Calculated properties

[r²SCAN] Gd2ReO5 (space group P4/n): formation enthalpy = -3.02 eV atom⁻¹